Computed values

Compound & Space group & System & Functional & Remark & Result \\
\hline
tetragonal Cd$_3$HgTe$_4$ & #115 & Se atom occupying a Te lattice site (next to 2 Cd and 2 Hg), 25% Se & WC & - & calculated energy separation between the highest filled and lowest empty states 0.103 eV \\
tetragonal Ba$_5$Ga$_2$In & #140 & neutral Ga-on-In antisite defect, 32-atom cell & DFT-r2SCAN & - & N(E) within ~0.4 eV of E$_F$ 1.020 states/eV per atom \\
Pd3As2 & Ibam & - & DFT-PBEsol & - & bulk modulus 149 GPa \\
Hf3Ge2 & P4/mbm & Cr substituting for Ge, 1 in 12 & DFT-r2SCAN & - & N(E) within ~0.4 eV of E$_F$ 0.614 states/eV per atom \\
tetragonal CuPt$_5$W$_4$ & #123 & - & DFT-r2SCAN & - & a 2.737 Å; cell length c 19.93 Å; ρ 19.74 g/cm^3; average nearest-neighbor distance 2.719 Å; minimum nearest-neighbour distance 2.684 Å \\
tetragonal BiHfZr & #107 & - & HISS & - & calculated energy gap 0.00 eV \\
Cs2SrSn2Se4 & C2/m & (010) surface, 8.5 Å film & HISS & doubtful: the cells may differ in a second way, such as a distortion that only some of them made, so their differences needn't come from the stated change & calculated minimum direct band gap 2.091 eV \\
(110) tetragonal CuHfMoTi surface & #99 & 6.9 Å film & mTASK & - & N(E) within ~0.2 eV of E$_F$ 0.785 states/eV per atom \\